{"compound": "InYAlN3 (indium yttrium aluminum nitride)", "space_group": "P2_1", "method": "DFT (PBEsol)", "remark": "doubtful", "harmonic average of the effective mass of holes over crystal directions [m0]": 1.905}
{"compound": "ordered ZnS0.75Se0.25", "space_group": "P3m1", "method": "GLLB-SC", "harmonic average of the effective mass of holes over crystal directions [m0]": 0.427}